DFT results

When orthorhombic ordered HfSi0.75Ge0.25 [Pmm2] is calculated with optB88-vdW, the theoretical band gap is 0.00 eV.
When Mo4AlGeC2 [P-6m2] is calculated with r2SCAN+SOC, the theoretical band gap is 0.00 eV.